Calculated properties

amorphous multicomponent oxide with In, Ga and Zn cations in a mole ratio of 2:1:1, O atom (bonded to 3 In and 1 Zn at 1.99 to 2.34 Å), defect-free, quenched sample 7 by DFT-r2SCAN (remark: such values missed their lab check; a learned potential made the glass) -> quadrupole coupling C_Q of ¹⁷O 3.38 MHz, field-gradient asymmetry η 0.34
CH3O adsorbed on Ir(211), 1.09 nm² cell by rev-vdW-DF2 -> work function (9.1 per nm²) 3.65 eV, mean Bader charge per adsorbate (9.1 per nm²) -0.42 e, work function (11.0 per nm²) 3.76 eV, mean Bader charge per adsorbate (11.0 per nm²) -0.42 e
atomic Cl adsorbed on Al-terminated θ-CuAl2(001) precovered with 13.7 O per nm², 1.46 nm² cell by optB88-vdW//rev-vdW-DF2 (remark: the same calculation in rev-vdW-DF2 missed its lab check on clean surfaces; the surface itself rearranges; the layer rearranges into a lower form than its reference; the layer has a lower arrangement that the search missed; may include a further rebuilding of the surface) -> adsorption energy (negative if bound) -4.63 eV, change in adsorption energy from the clean surface (positive if weaker) -0.69 eV
a-Si3N4 with 4.3 NH2/nm² and 4.3 NH/nm², H2O adsorbed on a full inhibitor layer of acetylacetone (enol) (bound by Hacac + NH2* → C5H7O2* + NH3; 3.4 per nm²), 1.16 nm² cell, gas at 10 Pa by transition-state theory on optB88-vdW//r2SCAN+rVV10 (remark: r2SCAN+rVV10 missed its lab check on layers' densities and losses; one patch of a glass that a learned potential made; the slab has a lower form) -> log10 of the equilibrium fractional coverage by the intact molecule, ignoring reactions (250 °C) -8.0
underdense amorphous InGaZnO4 of density 4.75 g/cm³, In atom (bonded to 5 O at 2.03 to 2.23 Å), defect-free, quenched sample 2 by r2SCAN with semicore states (remark: such values missed their lab check, which had only other elements; a learned potential made the glass) -> quadrupole coupling C_Q of ¹¹⁵In 452 MHz
amorphous multicomponent oxide with In, Ga and Zn cations in a mole ratio of 3:1:1, O atom (bonded to 2 In and 1 Ga; 3.55 Å from the defect) at interstitial H (charge -1; as H on metal; nearest metals In at 1.8 Å, In at 2.2 Å, Ga at 2.9 Å, In at 3.0 Å and Zn at 3.7 Å) by LAK on r2SCAN geometries (remark: such values missed their lab check; a learned potential made the glass; usually not the lowest form at this charge; includes a lasting rearrangement of the glass) -> quadrupole coupling C_Q of ¹⁷O 4.20 MHz
hydroxyl-covered monoclinic HfO2(-111) with OH densities of 2.3 nm⁻² (terminal) and 2.3 nm⁻² (bridging), Zn atom (in C2H5Zn; bonded to C, and to 2 O of the surface) of the adsorbed product of the step O-H* + ZnEt2 → O-ZnEt* + C2H6, coverage 0.76 per nm² by PBEsol ΔSCF on r2SCAN+rVV10 geometries (remark: not checked against measurements; the product may have lower forms) -> core-level Zn 2p3/2 binding-energy shift (relative to Zn bonded to 2 C in gaseous ZnEt2) -1.61 eV
single Ru adatom on the Co_0.75In_0.25 top layer of Co(0001) by RPBE (remark: the added element's arrangement is assumed) -> distance to the nearest Co atom (at the easiest hop's saddle) 2.22 Å, height above the clean surface's outermost atom (at the easiest hop's saddle) 0.98 Å, Bader charge (at the easiest hop's saddle) -0.24 e, magnitude of its Hirshfeld spin moment (at the easiest hop's saddle) 1.75 μB
the gas-phase dissociative ionization e⁻ + AlH2(OMe) → AlH(OMe)⁺ + H + 2 e⁻ by ωB97M-V//ωB97X-D3(BJ) (remark: not checked against measurements) -> thermochemical threshold energy at 0 K 10.35 eV
α-cristobalite SiO2(101) slab terminated by 4.9 single Si–OH groups per nm² of surface, etch step (*O)3SiBr + HF(g) → (*O)2SiBrF + *OH (HF breaking the Si-O back bond), 1.63 nm² cell by transition-state theory on HSE06-D3(BJ)//r2SCAN+rVV10 with a ωB97M-V cluster correction (remark: r2SCAN+rVV10 missed its lab check on barriers) -> log10 of the rate of crossing the barrier in s⁻¹ (from the gas at 1 Torr, per free site, 25 °C) -15.5, log10 of the rate of crossing the barrier in s⁻¹ (from the gas at 1 Torr, per free site, 250 °C) -7.9, log10 of the rate of crossing the barrier in s⁻¹ (from the gas at 1 Torr, per free site, 600 °C) -3.8, log10 of the rate constant of crossing the barrier in s⁻¹ (from the adsorbed state, 25 °C) -14.5, log10 of the rate constant of crossing the barrier in s⁻¹ (from the adsorbed state, 250 °C) -3.0, log10 of the rate constant of crossing the barrier in s⁻¹ (from the adsorbed state, 600 °C) 3.0
reaction 50/3 CuAl2(s) + [Cu(Me-amd)]2(g) → 8/3 Al4C3(s) + 56/3 CuAl(s) + 4 AlN(s) + 9 H2(g), Me-amd: N,N'-dimethylacetamidinate by RPBE//rev-vdW-DF2 (remark: this method missed its lab check, putting depositions too far uphill) -> electronic reaction energy -9.84 eV, reaction free energy with each gas at 1 bar (200 °C) -14.90 eV, reaction free energy with each gas at 1 bar (300 °C) -15.51 eV, reaction free energy with each gas at 1 bar (400 °C) -16.13 eV
loss of H⁻ from SeH(CF3) on gas-phase electron attachment to leave neutral Se(CF3) by ωB97M-V//ωB97X-D3(BJ) (remark: not checked against measurements) -> thermochemical threshold energy at 0 K 2.49 eV
amorphous indium-zinc oxide (2:1 In:Zn), In atom (bonded to 6 O at 2.14 to 2.21 Å), defect-free, quenched sample 1 by DFT-r2SCAN (remark: such values missed their lab check, which had only other elements; a learned potential made the glass) -> quadrupole coupling C_Q of ¹¹⁵In -82 MHz, field-gradient asymmetry η 0.18
C2H4 adsorbed on amorphous Al2O3 with 7.2 F per nm², coverage 0.90 per nm², intact by r2SCAN+rVV10 (remark: not checked against measurements; one small patch, and a learned potential made the glass; the surface is metastable, as it has a lower form) -> adsorption energy (negative if bound) -0.76 eV
gaseous Al(CH3)2Cl, 10 Pa in 100 Pa of N2 by ωB97M(2)//PBE0-D3(BJ) (remark: not checked against measurements) -> log10 of the equilibrium fraction of formula units that are monomers (100 °C) -1.8, log10 of the equilibrium fraction of formula units that are monomers (200 °C) -0.1, log10 of the equilibrium fraction of formula units that are monomers (300 °C) 0.0, log10 of the equilibrium fraction of formula units that are monomers (400 °C) 0.0
short-circuited SrNbO3(001)/wurtzite AlN(0001)/SrNbO3(001) capacitor with SrO-terminated electrodes, 8 cation planes thick, cubic perovskite SrNbO3 strained to fit the film, abrupt single-domain model by r2SCAN+rVV10 (remark: not checked against measurements; the electrode is strained by up to 5.7%; an electrode reconstructed) -> out-of-plane polarization in the film's middle as a share of the bulk's 92 %
the aqueous cleavage of the Al-O bond of Al(OH)F(H2O)-OAl(OH)2(H2O) (a cluster model of Al2O3) by water, 3 further explicit waters, in pure water, hydrolysis by ωB97M-V/C-PCM//B3LYP-D4 (remark: this method missed its lab check; includes the metal's uptake of water; the metal may hold too few waters; forms with a further bridge, which can be much lower, were left out) -> Gibbs energy of the reactant complex relative to the separated reactants (25 °C) -25.6 kJ/mol, Gibbs energy of the transition state relative to the separated reactants (Al-O breaks and H transfer, 25 °C) 11.9 kJ/mol, Gibbs energy of the product complex relative to the separated reactants (25 °C) -1.7 kJ/mol
monoclinic zirconia, N_O–F_O pair, in its lowest form at each charge by DFT-r2SCAN (remark: not checked against measurements) -> relaxation volume (charge 0) 2.4 Å³, slope of the formation energy with tensile biaxial strain in the (001) plane (charge 0) -35 meV/%, slope of the formation energy with tensile strain under uniaxial stress along [100] (charge 0) -26 meV/%
amorphous Ta2O5 with 4.7 OH per nm², tricarbonyl(trimethylenemethane)ruthenium adsorbed on a full inhibitor layer of trimethoxy(propyl)silane (bound by Si(nPr)(OMe)3 + H* → SiC5H13O2* + CH4O; 1.6 per nm²), less one molecule per cell,, 1.27 nm² cell, gas at 10 Pa by transition-state theory on ωB97M-V//r2SCAN+rVV10 (remark: not checked against measurements; one patch of a glass that a learned potential made; the slab has a lower form; with estimated vibrations) -> log10 of the equilibrium fractional coverage by the intact molecule, ignoring reactions (250 °C) -7.1
magnesium oxide (space group Fm-3m, cubic), PKA on the Mg sublattice, bonded to 6 O, 184-atom cell at 0 K, kicked along [0.39 -0.47 -1], 32° from pointing at a bonded neighbour, on a line that passes 1.1 Å from the O atom 1.8 Å ahead, one trajectory after a recoil of 61.6 eV by r2SCAN molecular dynamics -> potential energy over the perfect crystal's (at 3.05 fs) 3.54 eV, potential energy over the perfect crystal's (at 4.6 fs) 9.15 eV, potential energy over the perfect crystal's (at 6.75 fs) 15.21 eV, potential energy over the perfect crystal's (at 10.37 fs) 16.29 eV, potential energy over the perfect crystal's (at 15.11 fs) 32.16 eV, potential energy over the perfect crystal's (at 22.88 fs) 26.56 eV
adlayer of RhCp on Rh(111), 1.57 nm² cell by optB88-vdW//rev-vdW-DF2 (remark: not checked against measurements; lies above a mixture of thinner and denser layers in rev-vdW-DF2) -> mean formation energy per adsorbate (1.3 per nm², against Rh(s), CH4(g) and H2(g)) 5.03 eV, mean formation energy per adsorbate (5.1 per nm², against Rh(s), CH4(g) and H2(g)) 5.67 eV
ruthenium aluminide (space group Pm-3m, cubic), point defect Ge_Al by optB86b-vdW on r2SCAN geometries (remark: not checked against measurements) -> solution energy (against bulk Ge and bulk Al) 0.45 eV
Si(OH)3–CH3 + OH⁻(aq) (Si–C cleavage, low-k SiCOH cluster model), 3 further explicit waters, etchant at 1 mol/L, associative path by LC-ωPBE-D3(BJ)/SMD//B3LYP-D4 (remark: this method missed its lab check) -> Gibbs energy barrier at 25 °C (largest rise from the reactants or any minimum reached first) 142.1 kJ/mol, log10 of the Eyring rate per bond in s⁻¹ (25 °C, 1 mol/L of etchant) -12.1
CCN/TaSi2(10-12) (Si-terminated) by rev-vdW-DF2 (remark: this method missed its lab check; the surface itself rearranges) -> formation energy (against CH4(g), NH3(g) and H2(g)) 3.07 eV